DFT results

Calculations on neutral Au_{Bi} in K5AuBi2 [R-3m] (32-atom simulation cell) with LDA (remark: doubtful: the moment doesn't fit the electron count, so bands are partly filled on this k-mesh) yield a total magnetic moment per cell of 1.071 μ_B and a largest local spin magnetic moment μ_spin of 0.209 μ_B.